Calculated properties

We ran DFT-PBEsol on ordered Al0.8In0.2P0.4Sb0.6 (Imm2, No. 44) and found that its mean atomic volume is 26.4 Å^3/atom.
We ran r2SCAN+rVV10 on the (001) surface of lead oxide (Pb2O3) (Pnma, No. 62) (thickness t = 5.9 Å) and found that its conduction band minimum below the vacuum level is 3.92 eV.